Crystal	Symmetry	System	Functional	Result
ScPtCd	P$\bar{6}$2m, no. 189	(20$\bar{2}$1)-oriented surface	r2SCAN	surface energy σ 1.2 J/m^2
Cs$_2$Te$_2$	Pbam, no. 55	-	r2SCAN+rVV10	net magnetization 0.0 Bohr magnetons per atom
CaCuIn2	Cmcm	(130) surface	r2SCAN	work function 3.6 eV
Zr$_6$AuBi$_2$	P$\bar{6}$2m, no. 189	(11$\bar{2}$0)-oriented surface	r2SCAN	surface energy σ 1.5 J/m^2